ZnSiAs₂ [R3m, rhombohedral], silver at the zinc position (AgZn), 1 in 7 by revPBE (remark: doubtful: it includes the strain energy of another functional's geometry) -> substitutional energy 1.37 eV
rock-salt RbI [Fm3̄m, cubic], tellurium at the iodine position (TeI), 1 in 16 by GGA-PBE -> substitutional energy 2.66 eV
Ga₄Se₃S [P3m1, trigonal], iodine at the selenium position (ISe) (site 2 of 3), 1 in 12 by PET-OMat-S (machine-learned potential) (remark: doubtful: it includes the strain energy of another functional's geometry) -> substitutional energy 1.02 eV
HfZrO₄ [P2₁, monoclinic], copper at the zirconium position (CuZr), 1 in 4 by GGA-PBEsol (remark: doubtful: it includes the strain energy of another functional's geometry) -> substitutional energy 11.65 eV
Li₆CdTl₅ [P3m1, trigonal], zinc at the thallium position (ZnTl) (site 5 of 5), 1 in 15 by PET-OMAD-S (machine-learned potential) -> substitutional energy 0.30 eV
beta-InSe [P63/mmc], Zn substituting for In, 1 in 16 by DFT-LDA (remark: doubtful: it includes the strain energy of another functional's geometry) -> substitutional energy 0.87 eV
Zn₅S₃Se₂ [I4̄m2, tetragonal], bismuth at the zinc position (BiZn) (next to 4 S), 1 in 25 by GGA-PBEsol (remark: doubtful) -> substitutional energy 3.12 eV
WNbS2Se2 [P3m1], Cr substituting for Nb, 1 in 4 by PBE+D3(BJ) -> substitutional energy 1.08 eV